Within MACE-MPA-0 (machine-learned potential), BeHg₂Zn₂Se₅ (No. 119) is found to have a heat of formation of -0.49 eV/atom.
Within PBEsol, TaCoSn (F-43m) (on the lattice of VCoSn) is found to have a net spin moment of 0.00 μ_B/atom.